Simulation summary

At the RPBE on r2SCAN geometries level, vacancy-assisted Ta migration in RhSi [Pnma] (Rh-site species + V_Rh pair, cell setting b < a < c, chemical-potential range cut off by elemental precipitation or spontaneous vacancies, stability against other compounds not imposed) (remark: the same calculation in r2SCAN missed its lab check; may not be converged with the cell's size; an upper bound; diffusion in real samples may be far faster) shows an E_a for diffusion, equilibrium c_v, Rh-rich of 5.03 eV and an E_a for diffusion, equilibrium c_v, Si-rich of 3.45 eV.
At the r2SCAN+rVV10 level, an isolated Co adatom on Ir(111) under 1.5% biaxial tensile strain (remark: this method missed its lab check on metal adatoms; the program warned about an electronic state) shows an adatom adsorption energy E_ads (gas-phase atom as zero, negative if bound) of -4.177 eV.
According to DFT-r2SCAN, an In atom (with a share of the trapped electrons; neighbours O at 2.07, 2.26 and 2.28 Å; nearest metal In at 2.93 Å; 2.61 Å from the defect) at interstitial H (charge -1; as a hydroxyl; nearest metals In at 2.6 Å, In at 2.6 Å, In at 2.7 Å, Zn at 2.9 Å and In at 2.9 Å) in amorphous indium zinc oxide with an atomic In:Zn ratio of 5:1 (remark: such values missed their lab check, which had only other elements; a learned potential made the glass; it may ionize in a larger cell; metals trap two of the electrons, and in HSE06 such forms are almost never as stable as charge +1; includes a lasting rearrangement of the glass) has a C_Q(¹¹⁵In) of -422 MHz and an asymmetry η_Q of the quadrupole coupling tensor of 0.55.
At the optB88-vdW//rev-vdW-DF2 level, CH2C adsorbed on Al/Cu-terminated θ-CuAl2 (101) slab (remark: the same calculation in rev-vdW-DF2 missed its lab check; the surface itself rearranges) shows an E_form using CH4 gas and H2 gas as references of 2.73 eV.
At the ωB97X-D3(BJ) level, the product complex of the gas-phase ligand exchange BHCl2 + BH3 → BH2Cl + BH2Cl (2S+1 = 1) shows an entropy relative to the separated reactants at 298 K and 1 bar of -156.0 J/(mol K), an additional inter-reactant B–B bond distance of 1.77 Å, an additional inter-reactant B–B bond order (Mayer) of 0.31, a r(B–H) for the extra bond linking the two reactants of 1.33 Å, a B-H MBO (additional reactant–reactant bond) of 0.48 and a sum of Hirshfeld charges on the atoms of the first reactant of -0.05 e.
At the binary-encounter-Bethe (BEB) theory on G0W0 levels//ωB97X-D3(BJ) level, gaseous TaF2Cl3 (name: trichlorodifluorotantalum) (remark: not checked against measurements) shows a Maxwellian electron-impact ionization rate coefficient at T_e = 2 eV of 1.5e-16 m³/s, a Maxwellian electron-impact ionization rate coefficient at T_e = 3 eV of 1.8e-15 m³/s, a Maxwellian electron-impact ionization rate coefficient at T_e = 5 eV of 1.5e-14 m³/s and a Maxwellian electron-impact ionization rate coefficient at T_e = 10 eV of 9.4e-14 m³/s.
At the DFT-r2SCAN level, H on O's site in a stack of amorphous ZrO2 between TiN(001) electrodes with 5.2 more O per nm² (1.9 Å from the outermost atomic plane of the electrode at interface 1, coordinated by 1 Ti and 2 Zr, 8.6×10¹³ cm⁻²) (remark: one site in one model; includes a wider rearrangement of the stack; only its sign was checked against measurements) shows a ΔΦ_e, positive for increasing effective work function of -0.14 eV.
At the DFT-r2SCAN level, an In atom (bonded to 6 O; 3.95 Å from the defect) at an O vacancy holding two H (charge 0; as two H on metals; the missing O was bonded to 1 In, 2 Ga and 1 Zn; nearest metals Ga at 1.7 Å, Zn at 1.8 Å, In at 2.2 Å, Ga at 3.1 Å and In at 3.7 Å) in In-Ga-Zn oxide (amorphous, 2:1:1 metal atomic ratio) (remark: such values missed their lab check, which had only other elements; a learned potential made the glass) shows a C_Q(¹¹⁵In) of 129 MHz and an asymmetry η_Q of the quadrupole coupling tensor of 0.45.